A neutral Si vacancy defect (v_Si) (site 9 of 12) in GeSi12C3 [P1] (32-atom cell) was studied in HSE06, where its density of states within about 0.4 eV of the Fermi level equals 0.126 states/eV per atom.

RuSc2GeSi [C2/m] was studied in HSE06 (remark: doubtful: it includes the strain energy of another functional's geometry), where its formation energy equals -1.02 eV per atom.

Within HSE12s, the (001) surface of Al2Cu3Au [I41/amd] (11.5 Å film) is found to have a work function of 4.49 eV.

Zr6CdMg [Cmmm] was studied in PBEsol, where its volume equals 21.4 Å³ per atom.

The (11-20) surface of HfTaCN [R-3m] (4.8 Å film) was studied in PBEsol, where its computed band gap equals 0.00 eV.

Within r2SCAN, Co2Ca2BC [Imma] is found to have a density of 3.764 g/cm³, a mean distance to the nearest neighbour of 2.243 Å, a lattice constant a of 4.872 Å, a lattice constant b of 4.875 Å, a lattice constant c of 16.41 Å and a mean distance from C to its 4 nearest neighbours of 1.928 Å.

Bi2Cs2O5 [P1] was studied in HSE06, where its computed widest gap near the Fermi level equals 3.387 eV and its computed gap between filled and empty levels equals 3.387 eV.

A two-dimensional (2D) nanosheet of PtTe2 [C2/m] (2 layers) was studied in rVV10, where its density of states within about 0.2 eV of the Fermi level equals 0.299 states/eV per atom.

A neutral Ag vacancy defect (v_Ag) (next to 8 Ag and 4 Au) in Ag3Au [C2/m] (36-atom cell, Ag-rich) was studied in PBEsol, where its formation energy equals 0.97 eV.

Within r²SCAN+SOC, a neutral F vacancy defect (v_F) in PdTlF3 [Pm-3m] (40-atom cell, from the pure elements) is found to have a formation energy of 3.07 eV.

Nb on the Co site (Nb_Co) in cubic Laves phase Co2Ti (1 in 16) was studied in r2SCAN, where its substitution energy equals 0.54 eV.

Within r²SCAN+D3(BJ)-ATM, W3MoGe2Si6 [C2/m] is found to have a density of states within about 0.4 eV of the Fermi level of 0.117 states/eV per atom.

Within r2SCAN, Al substituting for Ga in Ta2Fe3Ga [P63/mmc] (1 in 6) is found to have a substitution energy of -0.19 eV.

Within r²SCAN+rVV10, CsBH4 [F-43m] is found to have a computed smallest direct gap of 5.931 eV.

The (010) surface of Ga2PSb [Cm] (4.1 Å film) was studied in PBEsol, where its surface energy equals 0.51 J/m².

Within HSE06, S on the B site (S_B) in FeMn2B2 [P4/mbm] (25% S) is found to have a density of states within about 0.4 eV of the Fermi level of 0.242 states/eV per atom, a spin polarisation near the Fermi level of -19.99 %, a net spin moment of the cell of 18.57 μB and a largest spin moment on one atom of 3.656 μB.

NiSb2 [Pa-3] was studied in PBEsol, where its density of states within about 0.4 eV of the Fermi level equals 0.368 states/eV per atom.

Within PET-MAD-S 1.6 (machine-learned potential), the (010) surface of ZnBeTe2 [Pmc21] (14.3 Å film) is found to have a surface energy of 0.37 J/m².

Within r2SCAN, a neutral Pd vacancy defect (v_Pd) in Ni6PdW [P4/mmm] (32-atom cell) is found to have a mean outward shift of the defect site's first shell of neighbours of -0.054 Å and a largest shift of a host atom of 0.055 Å.

The (100) surface of RhLaMgGe2 [I-4m2] (8.3 Å film) was studied in EV93, where its density of states within about 0.2 eV of the Fermi level equals 0.568 states/eV per atom.

Within PET-OMAD-S+D3(BJ) (machine-learned potential), WMoSSe3 [Pm] is found to have a volume of 18.2 Å³ per atom.

TiScSi [P4/nmm] was studied in LDA (VWN), where its density of states within about 0.4 eV of the Fermi level equals 0.957 states/eV per atom.

The (11-20) surface of EuAuAs [P63/mmc] (8.8 Å film) was studied in PBEsol, where its spin polarisation near the Fermi level equals 92.54 % and its largest spin moment on one atom equals 6.816 μB.

The (010) surface of MoSc5N6 [C2/m] (9.3 Å film) was studied in r2SCAN, where its computed band gap equals 0.00 eV.